DFT results

| crystal | space group | functional | linear specific heat coefficient [mJ/(mol K²)] |
|---|---|---|---|
| LiLaBe4C4 | P4/mmm | PBEsol with the coupling to phonons | 11.35 |
| RhPb | P63/mmc, no. 194 | PBEsol with the coupling to phonons | 2.33 |
| Li2ScIn | Fm-3m, no. 225 | PBEsol with the coupling to phonons | 3.46 |
| Pd2AgH2 | P-3m1, no. 164 | PBEsol with the coupling to phonons | 4.27 |